1. CCHCHC(C)C* on O-precovered Ir(211), 3.7 O nm⁻², in-plane cell area 1.09 nm²: RPBE//rev-vdW-DF2 (remark: the same calculation in rev-vdW-DF2 missed its lab check on clean surfaces) ΔE$_f$ [CH$_4$(g)/H$_2$(g) reference] 10.04 eV, change in adsorbate binding energy from the clean surface (positive = weakened, negative = strengthened) 1.73 eV
2. atomic Ni adsorbed on Al/Ni-terminated NiAl(110) precovered with 4.3 Al(CH3) per nm², in-plane cell area 0.94 nm²: RPBE//rev-vdW-DF2 (remark: the same calculation in rev-vdW-DF2 missed its lab check on clean surfaces) formation energy with respect to Ni(s) -0.52 eV, change in adsorbate binding energy from the clean surface (positive = weakened, negative = strengthened) -1.38 eV
3. atomic H adsorbed on δ-Ni$_2$Si(100) (indexed with b < a < c, Ni termination) pre-dosed to 5.7 Cl per nm², in-plane cell area 1.05 nm²: optB88-vdW//rev-vdW-DF2 (remark: the same calculation in rev-vdW-DF2 missed its lab check on clean surfaces) E$_{form}$ (ref. H$_2$(g)) -0.23 eV, change in adsorbate binding energy from the clean surface (positive = weakened, negative = strengthened) -0.01 eV
4. OH adsorbed on Rh(211) precovered with 1.7 (Cp) per nm², 1.78 nm² cell: r2SCAN+rVV10//rev-vdW-DF2 (remark: the same calculation in rev-vdW-DF2 missed its lab check on clean surfaces; the search may have missed a lower arrangement of the layer; the slab's lower magnetic state isn't used) ΔE$_f$ [H$_2$O(g)/H$_2$(g) reference] -0.67 eV
5. near-interfacial V_O in an amorphous HfO$_2$/Al$_2$O$_3$ bilayer, both layers amorphous, z = 5.0 Å into a-Al$_2$O$_3$ (z = 0 at interface 1), bonding neighbors: 3 Al, E$_F$ = 0 at the a-HfO$_2$ VBM, O$_2$ molecules as chemical potential reference: hybrid DFT (HSE06) (remark: one site in one model; includes a wider rearrangement of the stack; a lower state of another sort isn't counted; not converged with the cell's size; an unsure charge correction; a lower structure may be missing; not checked against measurements) formation energy of the defect with charge q = +2 -0.36 eV
6. interstitial oxygen in amorphous indium gallium zinc oxide (In:Ga:Zn = 10:1:1), site stable as a peroxide at charge 0, O coordinated by In (2.23 Å) and In (2.25 Å), its partner O by Zn (1.97 Å), In (2.26 Å) and In (2.41 Å), with E$_F$ at the CBM and the chemical potential taken from ½O$_2$: DFT (r2SCAN) (remark: a learned potential made the glass; not checked against measurements, and a related check on crystals missed; one site in one model) formation energy at charge -2 0.06 eV
7. In on As's site near the interface of HfO2 on In-terminated InAs(001), 5.0 Å into the InAs from interface 2, the lower cation-terminated (001) face of InAs against HfO2, at a site bonded to 4 In, Fermi level at the VBM of InAs, against tetragonal In and grey As: hybrid DFT (HSE06) (remark: one site in one model; includes a wider rearrangement of the stack; a hybrid's energy for a metal is a doubtful reference; not checked against measurements) formation energy of the defect with charge q = +3 2.60 eV
8. O_i point defect near the interface of a-Al$_2$O$_3$ on a-InGa$_3$Zn$_2$O$_8$, 0.2 Å into the amorphous Al2O3 from interface 1, bonded to 1 Ga + 1 O at charge +1, bonded to 2 Ga + 1 Zn at charge -2, Fermi level at the VBM of amorphous InGa3Zn2O8, against O2 molecules: DFT (r2SCAN) (remark: one site in one model; its depth differs with its charge; not checked against measurements) formation energy of the defect with charge q = -1 2.01 eV, formation energy of the defect with charge q = -2 3.04 eV